Calculated properties

zinc blende AlP, magnesium interstitial, charge state +2, free-carrier scattering neglected, defect concentration 1 × 10²⁰ cm⁻³ | HSE06 (partly with r²SCAN force constants) + T-matrix and Boltzmann transport (remark: the same calculation in r2SCAN missed its lab check on dopants that give free carriers; the defect's scattering is probably a little low) | lattice thermal conductivity (LTC) at T = 200 K 97.2 W/m-K | lattice thermal conductivity (LTC) at T = 400 K 48.0 W/m-K | lattice thermal conductivity (LTC) at T = 600 K 32.8 W/m-K
AsGa, tantalum interstitial, defect conc. 1E20/cm3, q = +2, 3 unpaired e⁻, excl. free-carrier scattering | r²SCAN + T-matrix and Boltzmann transport (remark: this method missed its lab check on dopants that give free carriers; the defect's scattering is probably a little low; leaves out scattering by the defect's spin or reorientation) | lattice thermal conductivity (LTC) at T = 200 K 28.0 W/m-K | lattice thermal conductivity (LTC) at T = 400 K 17.0 W/m-K | lattice thermal conductivity (LTC) at T = 600 K 12.4 W/m-K
monoclinic O₂Zr (P2₁/c, No. 14), silicon atom occupying a zirconium lattice site, isotropic average, 1×10²⁰ cm⁻³ neutral defects, Si displaced from the lattice site after relaxation | r²SCAN + T-matrix and Boltzmann transport (remark: this method missed its lab check; the host's anharmonic force constants fit less well than usual) | lattice thermal conductivity (LTC) at T = 200 K 12.1 W/m-K | lattice thermal conductivity (LTC) at T = 400 K 6.77 W/m-K | lattice thermal conductivity (LTC) at T = 600 K 4.93 W/m-K
InN, carbon atom occupying an indium lattice site, defect charge +1, C in a relaxed off-site position, scattering by free carriers excluded, 1e20 defects per cm³, mean over crystal directions | PBEsol (partly with r²SCAN force constants) + T-matrix and Boltzmann transport (remark: the same calculation in r2SCAN missed its lab check on dopants that give free carriers; the defect's scattering is probably a little low; from a small supercell, whose images affect the defect strongly; the host's gap nearly or wholly closes in this functional) | lattice thermal conductivity (LTC) at T = 200 K 31.7 W/m-K | lattice thermal conductivity (LTC) at T = 400 K 21.1 W/m-K | lattice thermal conductivity (LTC) at T = 600 K 16.6 W/m-K
4H-SiC (P63mc), Fe on C's site, 4H polytype, quasi-cubic (k) C site, charge +1, 1 unpaired electron, Fe relaxed off the site, like an interstitial beside a vacancy, no free-carrier scattering, 1e20 defects/cm³, averaged over directions | r²SCAN + T-matrix and Boltzmann transport (remark: this method missed its lab check on dopants that give free carriers; the defect's scattering is probably a little low; leaves out scattering by the defect's spin or reorientation; may not be converged in the phonon mesh) | lattice thermal conductivity (LTC) at T = 200 K 241 W/m-K | lattice thermal conductivity (LTC) at T = 400 K 109 W/m-K | lattice thermal conductivity (LTC) at T = 600 K 76.5 W/m-K
bixbyite In₂O₃, beryllium atom occupying an indium lattice site, In site symmetry C2, defect charge +3, Be off-site, excl. free-carrier scattering, N_def = 1e20 cm^-3 | PBEsol (partly with r²SCAN force constants) + T-matrix and Boltzmann transport (remark: the same calculation in r2SCAN missed its lab check on dopants that give free carriers; the defect's scattering is probably a little low) | lattice thermal conductivity (LTC) at T = 200 K 14.4 W/m-K | lattice thermal conductivity (LTC) at T = 400 K 7.46 W/m-K | lattice thermal conductivity (LTC) at T = 600 K 5.29 W/m-K
GaSb, manganese atom occupying a gallium lattice site, defect conc. 1E20/cm3, q = -1, 5 unpaired e⁻, excl. free-carrier scattering | PBEsol (partly with r²SCAN force constants) + T-matrix and Boltzmann transport (remark: the same calculation in r2SCAN missed its lab check on dopants that give free carriers; the defect's scattering is probably a little low; leaves out scattering by the defect's spin or reorientation; the host's gap nearly or wholly closes in this functional) | lattice thermal conductivity (LTC) at T = 200 K 24.2 W/m-K | lattice thermal conductivity (LTC) at T = 400 K 13.3 W/m-K | lattice thermal conductivity (LTC) at T = 600 K 8.90 W/m-K
wurtzite ZnO (P63mc), interstitial Ni, charge +2, 2 unpaired electrons, no free-carrier scattering, 1e20 defects/cm³, averaged over directions | PBEsol (partly with r²SCAN force constants) + T-matrix and Boltzmann transport (remark: the same calculation in r2SCAN missed its lab check on dopants that give free carriers; the defect's scattering is probably a little low; leaves out scattering by the defect's spin or reorientation) | lattice thermal conductivity (LTC) at T = 200 K 42.1 W/m-K | lattice thermal conductivity (LTC) at T = 400 K 21.7 W/m-K | lattice thermal conductivity (LTC) at T = 600 K 14.4 W/m-K
wurtzite AlN (P63mc), Si on N's site, charge +1, 2 unpaired electrons, no free-carrier scattering, 1e20 defects/cm³, averaged over directions | r²SCAN + T-matrix and Boltzmann transport (remark: this method missed its lab check on dopants that give free carriers; the defect's scattering is probably a little low; leaves out scattering by the defect's spin or reorientation) | lattice thermal conductivity (LTC) at T = 200 K 118 W/m-K | lattice thermal conductivity (LTC) at T = 400 K 77.3 W/m-K | lattice thermal conductivity (LTC) at T = 600 K 59.5 W/m-K
alpha-Al₂O₃, nitrogen interstitial, +3 charge state, 1 × 10²⁰ defects per cm³, excluding scattering by free carriers, isotropic average | HSE06 (partly with r²SCAN force constants) + T-matrix and Boltzmann transport (remark: the same calculation in r2SCAN missed its lab check on dopants that give free carriers; the defect's scattering is probably a little low) | lattice thermal conductivity (LTC) at T = 200 K 43.7 W/m-K | lattice thermal conductivity (LTC) at T = 400 K 20.1 W/m-K | lattice thermal conductivity (LTC) at T = 600 K 13.9 W/m-K
Si, strontium substitutional, q = +1, spin 1/2, with off-center relaxation of Sr, defects at 1×10²⁶ m⁻³, phonon-electron scattering omitted | r²SCAN + T-matrix and Boltzmann transport (remark: this method missed its lab check on dopants that give free carriers; leaves out scattering by the defect's spin or reorientation; rough, as its spin state depends on the k-points; rough, as an atom is too loosely held to be harmonic) | lattice thermal conductivity (LTC) at T = 200 K 59.1 W/m-K | lattice thermal conductivity (LTC) at T = 400 K 38.3 W/m-K | lattice thermal conductivity (LTC) at T = 600 K 29.7 W/m-K
GaN, lead atom occupying a gallium lattice site, -1 charge state, 1 × 10²⁰ defects per cm³, excluding scattering by free carriers, isotropic average | HSE06 (partly with r²SCAN force constants) + T-matrix and Boltzmann transport (remark: the same calculation in r2SCAN missed its lab check on dopants that give free carriers; the defect's scattering is probably a little low) | lattice thermal conductivity (LTC) at T = 200 K 102 W/m-K | lattice thermal conductivity (LTC) at T = 400 K 63.5 W/m-K | lattice thermal conductivity (LTC) at T = 600 K 48.5 W/m-K
rhombohedral GaInO₄Zn (R3m, No. 160), gadolinium atom occupying a zinc lattice site, ordered structure, charge state +1, phonon-carrier scattering neglected, defect concentration 1×10²⁰ cm⁻³, directionally averaged | PBEsol (partly with r²SCAN force constants) + T-matrix and Boltzmann transport (remark: the same calculation in r2SCAN missed its lab check on dopants that give free carriers; the defect's scattering is probably a little low; the real, disordered material conducts heat much less well) | lattice thermal conductivity (LTC) at T = 200 K 23.7 W/m-K | lattice thermal conductivity (LTC) at T = 400 K 11.7 W/m-K | lattice thermal conductivity (LTC) at T = 600 K 8.02 W/m-K
zinc-blende BP (F-43m), H on P's site, charge -1, 1 unpaired electron, H relaxed off the site, no free-carrier scattering, 1e20 defects/cm³ | PBEsol (partly with r²SCAN force constants) + T-matrix and Boltzmann transport (remark: the same calculation in r2SCAN missed its lab check on dopants that give free carriers; leaves out scattering by the defect's spin or reorientation; from a small supercell, whose images affect the defect strongly) | lattice thermal conductivity (LTC) at T = 200 K 185 W/m-K | lattice thermal conductivity (LTC) at T = 400 K 95.5 W/m-K | lattice thermal conductivity (LTC) at T = 600 K 71.0 W/m-K
beta-N₄Si₃, vanadium atom occupying a silicon lattice site, +1 charge state, 1 × 10²⁰ defects per cm³, excluding scattering by free carriers, isotropic average | PBEsol (partly with r²SCAN force constants) + T-matrix and Boltzmann transport (remark: the same calculation in r2SCAN missed its lab check on dopants that give free carriers; the defect's scattering is probably a little low; this method makes the pure crystal's conductivity far too high) | lattice thermal conductivity (LTC) at T = 200 K 146 W/m-K | lattice thermal conductivity (LTC) at T = 400 K 75.3 W/m-K | lattice thermal conductivity (LTC) at T = 600 K 51.0 W/m-K
rutile SnO2 (P42/mnm), interstitial Li, charge +1, no free-carrier scattering, 1e20 defects/cm³, averaged over directions | PBEsol (partly with r²SCAN force constants) + T-matrix and Boltzmann transport (remark: the same calculation in r2SCAN missed its lab check on dopants that give free carriers; the defect's scattering is probably a little low) | lattice thermal conductivity (LTC) at T = 200 K 51.0 W/m-K | lattice thermal conductivity (LTC) at T = 400 K 24.1 W/m-K | lattice thermal conductivity (LTC) at T = 600 K 15.6 W/m-K
beta-Ga₂O₃, palladium atom occupying a gallium lattice site, direction-averaged, octahedral Ga position, defect charge +1, N_defect = 1 x 10^20 cm^-3, carrier scattering of phonons omitted | HSE06 (partly with r²SCAN force constants) + T-matrix and Boltzmann transport (remark: the same calculation in r2SCAN missed its lab check on dopants that give free carriers; the defect's scattering is probably a little low) | lattice thermal conductivity (LTC) at T = 200 K 25.2 W/m-K | lattice thermal conductivity (LTC) at T = 400 K 11.2 W/m-K | lattice thermal conductivity (LTC) at T = 600 K 7.36 W/m-K